When Ga4BAs5 in I-4m2 is calculated with PET-OMat-S+D3(BJ) (machine-learned potential) (remark: without LO-TO splitting), the top zone-centre optical mode is 557 1/cm. We ran optB88-vdW on AlInO2Cl2 in Pmm2 (remark: without LO-TO splitting) and found that its top zone-centre optical mode is 713 1/cm. When Cu4PtAl5 in P4/mmm is calculated with EAM (force field) (remark: doubtful: it relaxed to a cell whose proportions differ from the given one's by over 8%; without LO-TO splitting), the top zone-centre optical mode is 297 1/cm. We ran r²SCAN+D3(BJ) on Hf2SnS2Se4 in P3m1 (under biaxial strain of -3% in the (0001) plane) (remark: without LO-TO splitting) and found that its top zone-centre optical mode is 351 1/cm.